DFT results

DFT-r2SCAN predicts that a (110) slab of clinopyroxene CaMgGe2O6 (O termination above Ca, from the bulk band edges) has an E_vac − E_CBM of 3.08 eV. DFT-r2SCAN gives a (001) slab of Ba3Pt4In4 (space group Immm) (a half layer of BaPt2 termination above Ba) a workfunction of 2.93 eV.